DFT results

Formula & Symmetry & System & Functional & Remark & Result \\
\hline
Tl2SnZn2Te4 & C2/m & - & HISS+SOC & - & volume per atom 31.9 Å³/atom \\
Ge$_{2}$LaSiTi & I$\bar{4}$m2 & - & SCAN & doubtful: it includes the strain energy of another functional's geometry & ΔH$_{f}$ -0.55 eV atom⁻¹ \\
Ba$_{2}$SSe$_{3}$Sr$_{2}$ & Pmmm & - & PBEsol & - & average high-frequency dielectric constant 5.329; directionally averaged long-wavelength refractive index 2.308 \\
As$_{3}$Ga$_{5}$PSb & R3m & uniaxial [11$\bar{2}$0] strain of +2.25% & PET-OMat-S (machine-learned potential) & - & lowest zone-center optical phonon frequency (negative if imaginary) 37.79 cm-1 \\
AlMoTi$_{4}$ & P4/mmm & - & r2SCAN & - & c-axis resistivity scaling figure of merit (ρ$_{0λ}$) 38.57 10⁻¹⁶ Ω m² \\
CdS$_{2}$SeZn$_{2}$ & Cmc2$_{1}$ & - & PBEsol & without LO-TO splitting & highest-frequency Γ mode without LO–TO splitting 324 cm-1 \\
Co$_{2}$LaMn & R$\bar{3}$m & - & PBEsol+DMFT & - & maximum dynamically screened moment of a d shell in the paramagnetic state 3.312 μB; instantaneous d-shell moment (maximum over sites) 3.525 μB \\
silica (SiO$_{2}$) & I4$_{1}$/amd & same cell size and shape as GeO$_{2}$ & r2SCAN & doubtful: two programs disagree under PBEsol & lowest zone-center optical phonon frequency (negative if imaginary) 210.6 cm-1 \\